* rhombohedral RbLi₆NpO₆ (R3̄m, rhombohedral): DFT-r2SCAN CBM effective mass 23.00 m_e
* tetragonal LaCmV₂O₈ (I4̄m2, tetragonal): DFT-r2SCAN CBM effective mass 1.20 m_e
* rock-salt LaP (Fm3̄m, cubic): HSE06+SOC CBM effective mass 0.14 m_e
* BiAl2S4 (P4/nnc): DFT-r2SCAN CBM effective mass 2.80 m_e
* orthorhombic K₂BaOsO₅ (Immm, orthorhombic): DFT-r2SCAN CBM effective mass 1.30 m_e
* triclinic C₁₃H₁₂AgN₃O₃ (P1̄, triclinic): r2SCAN+rVV10 CBM effective mass 5.40 m_e
* tetragonal BaLa₂F₈ (P4/mmm, tetragonal): DFT-r2SCAN CBM effective mass 6.30 m_e
* elpasolite Cs₂NaAmCl₆: r2SCAN+rVV10 CBM effective mass 7.80 m_e